We ran r2SCAN meta-GGA on an O atom (bonded to 1 In, 1 Ga and 1 Zn at 1.85 to 2.07 Å) in amorphous InGaZnO4 with a low mass density of 4.75 g cm⁻³ (defect-free, quenched sample 7) (remark: such values missed their lab check; a learned potential made the glass) and found that its electric quadrupole coupling constant C_Q of the O-17 nucleus is -4.69 MHz and its quadrupolar asymmetry is 0.61.